DFT results

Sr4Ga8Ge15 (R3) | the study of doping limits (r2SCAN+rVV10, against HSE06's band edges) | p-type doping limit above the valence-band top 0.32 eV | n-type doping limit below the conduction-band bottom -0.01 eV